{"compound": "otherwise hydrogen-covered silicon (110) face", "system": "band of the P-H stretch of PH2 bonded to Si (2 modes per cell) at the reacting site after the step PH3(g) → PH2* + H* (at two bonded surface atoms (bare Si and bare Si)), cell area 1.3 nm²", "method": "DFT-PBEsol", "remark": "not checked against measurements; the product may have lower forms", "infrared intensity (per cell, field normal to the surface) [km/mol]": 0.6}
{"compound": "α-cristobalite SiO2(101) with 4.9 single silanols per nm²", "system": "band of the Si-O stretch of O bonded to Hf and Si (one mode per cell) at the reacting site after the step O-H* + Hf(NEtMe)4 → O-Hf(NEtMe)3* + HNEtMe, 1.6 nm² cell", "method": "rev-vdW-DF2", "remark": "not checked against measurements; the product may have lower forms", "infrared intensity (per cell, field normal to the surface) [km/mol]": 6.9}